DFT results

## SrAl4O7 (strontium dialuminate) (space group C2/c, monoclinic), -1.2% uniaxial strain along [100]
CHGNet 0.3.0 (machine-learned potential) results
energy relative to the unstrained cell: 0.595 meV/atom
uniaxial stress, positive in tension: -1.126 GPa

## hcp elemental lithium (space group P63/mmc, hexagonal), +2% uniaxial strain along [11-20]
MEAM (force field) results
energy relative to the unstrained cell: 0.313 meV/atom
uniaxial stress, positive in tension: 0.222 GPa

## NiPdPtRu3 (space group Pmm2, orthorhombic), -1% biaxial strain in the (001) plane
CHGNet 0.3.0 (machine-learned potential) results
energy relative to the unstrained cell: 2.422 meV/atom
mean in-plane stress, positive in tension: -2.686 GPa

## PtRbCsI6 (space group F-43m, cubic), -2.4% biaxial strain in the (111) plane, other dimensions held
GGA-PBEsol results
energy relative to the unstrained cell: 4.870 meV/atom
mean in-plane stress, positive in tension: -0.898 GPa

## MgZn2O3 (space group Imm2), +1.8% shear strain between [001] and [100]
GGA-PBE results
energy relative to the unstrained cell: 0.852 meV/atom
shear stress: 1.238 GPa

## ordered Hf0.25Zr0.75Se2 (space group P-3m1, trigonal), +1.5% biaxial strain in the (0001) plane
PBE+D3(BJ) results
energy relative to the unstrained cell: 4.392 meV/atom
mean in-plane stress, positive in tension: 1.919 GPa

## AlGaIn4N6 (space group P3m1, trigonal), +1% uniaxial strain along [11-20]
PET-OMat-S (machine-learned potential) results
energy relative to the unstrained cell: 0.806 meV/atom
uniaxial stress, positive in tension: 1.752 GPa

## cubic strontium titanium trioxide, -2.4% uniaxial strain along [110]
MACE-MPA-0 (machine-learned potential) results
energy relative to the unstrained cell: 6.169 meV/atom
uniaxial stress, positive in tension: -6.741 GPa

## GaAlO3 (space group R-3), -1.6% biaxial strain in the (0001) plane
GGA-PBE results
energy relative to the unstrained cell: 7.546 meV/atom
mean in-plane stress, positive in tension: -8.207 GPa

## villiaumite (sodium fluoride), -1% biaxial strain in the (001) plane
GGA-PBE results
energy relative to the unstrained cell: 0.919 meV/atom
mean in-plane stress, positive in tension: -1.097 GPa

## ordered Sc0.75In0.25N (space group I4/mmm, tetragonal), -1% biaxial strain in the (001) plane
GGA-PBEsol results
energy relative to the unstrained cell: 3.101 meV/atom
mean in-plane stress, positive in tension: -4.334 GPa

## ordered Mg0.2Zn0.8O (space group Cm, monoclinic), +1% biaxial strain in the (100) plane
r²SCAN results
energy relative to the unstrained cell: 1.389 meV/atom
mean in-plane stress, positive in tension: 1.995 GPa

## Mg4MnO5 (space group R-3m), -0.8% uniaxial strain along [0001]
rigid-ion Morse (force field) results
energy relative to the unstrained cell: 0.490 meV/atom
uniaxial stress, positive in tension: -1.972 GPa

## Nb3AsP2 (space group C2, monoclinic), +2.4% biaxial strain in the (100) plane, other dimensions held
GGA-PBEsol results
energy relative to the unstrained cell: 24.81 meV/atom
mean in-plane stress, positive in tension: 9.708 GPa

## K3TaNb2O9 (space group Amm2), +4.5% biaxial strain in the (100) plane, other dimensions held
MACE-MPA-0 (machine-learned potential) results
energy relative to the unstrained cell: 25.15 meV/atom
mean in-plane stress, positive in tension: 5.385 GPa

## hexagonal-diamond germanium, +1.6% uniaxial strain along [11-20]
GFN1-xTB (tight binding) results
energy relative to the unstrained cell: 1.536 meV/atom
uniaxial stress, positive in tension: 1.347 GPa